amorphous HfO2 with 6.7 OH per nm², reaction [C2H2N3]* + HfCp(NMe2)3 → NMe2* + [C2H2N3]Hf(C5H5)(NMe2)2* (HfCp(NMe2)3 = (cyclopentadienyl)tris(dimethylamido)hafnium) at a full inhibitor layer of 1,2,4-triazole (bound by triazole + OH* → C2H2N3* + H2O; 4.2 per nm²), 1.19 nm² cell, gas at 10 Pa by transition-state theory on HSE06-D3(BJ)//r2SCAN+rVV10 (remark: not checked against measurements; an unconfirmed saddle; one patch of a glass that a learned potential made; the product can fall back, so it assumes a further step that takes 1 s; with estimated vibrations) -> log10(r_net / s⁻¹) per site at 150 °C, competing reactions neglected -20.4, log10(r_net / s⁻¹) per site at 250 °C, competing reactions neglected -17.8, log10(r_net / s⁻¹) per site at 350 °C, competing reactions neglected -16.3